First-principles data

Formula	Space group	Case	Functional	Remark	Ionisation energy [eV]	experimental value
HfZrO4	Pc	(010) surface, 15.7 Å film	hybrid DFT (HSE06)	-	8.3	-
KLuF4	R-3m	(11-20) surface, 5.9 Å film	DFT (PBE)	-	7.9	-
(110)-oriented zinc-blende silicon carbide surface	-	H-terminated 9.3 Å slab	DFT (PBE)	-	5.1	-
(112̄0)-oriented ScAlN₂ surface	P6̄m2	5.2 Å slab	DFT-LDA	-	3.9	-
In2TeS	-	sheet	DFT (PBE)	doubtful	5.7	-
Sb2Se2Te	R-3m	sheet, 2 layers	PBE+D4	-	5.1	-
(001)-oriented CsGaS₂-mC16 surface	-	16.6 Å slab	DFT (r2SCAN)	-	5.5	-
(100)-oriented In₂Ga₃As₅ surface	Imm2	6.3 Å slab	DFT (PBE)	-	5.0	-
LiInSe₂ (lithium indium diselenide)	Pna2₁	(010) surface plane, 12.8 Å slab	PBE0@PBE	-	7.1	-
(112̄0)-oriented CdScInO₄ surface	R3m	7.0 Å slab	DFT (PBE)	-	5.6	-
PbPTe₃	R3̄	nanosheet, 2-layer slab	rSCAN	-	5.3	-
(112̄0)-oriented AlB₃P₂As₂ surface	R3m	8.5 Å slab	PBE+D3(BJ)	-	5.0	-
(100)-oriented KAg₂SbTe₄ surface	I4̄2m	18.3 Å slab	DFT (PBEsol)	-	4.6	-
(100)-oriented In₂SeS surface	Pmn2₁	6.0 Å slab	RPBE	-	5.3	-
(010)-oriented Al₃NPAs surface	Imm2	3.7 Å slab	DFT (r2SCAN)	-	5.1	-
ZrSnS₄	P2/m	nanosheet, 1-layer slab	r²SCAN+rVV10	-	6.9	-
tetragonal tin monoxide	-	nanosheet, 5-layer slab	rVV10	-	4.4	SnO (P4/nmm): ionisation energy = 4.65 eV (film, p-type, measured in air, photoelectron spectroscopy in air)
HfSSe	C2/m	nanosheet, 2-layer slab	DFT-LDA	-	5.9	-
LaTaO4	C2/c	(010) surface, 17.1 Å film	DFT (PBEsol)	-	6.9	-
Na₂Te (sodium telluride)	Fm3̄m	(111) surface plane, 16.4 Å slab	DFT (r2SCAN)	-	4.3	-
(100)-oriented titanium dioxide-II surface	Pbcn	4.6 Å slab	DFT (PBE)	-	7.9	TiO2 (anatase, I41/amd): ionisation energy = 7.3 eV (valence band maximum relative to vacuum)
(010)-oriented Si₃Ge surface	Imm2	H-terminated 19.3 Å slab	HSE06@PBE	-	4.7	-
Au₂O₃ (gold(III) oxide)	Fdd2	(010) surface plane, 6.4 Å slab	HSE06@PBE	doubtful: the step to a band edge, which was taken from another method's bands, may not hold here	7.4	-
Sb2Te3	R-3m	sheet, 3 layers	hybrid DFT (HSE06)	-	4.7	-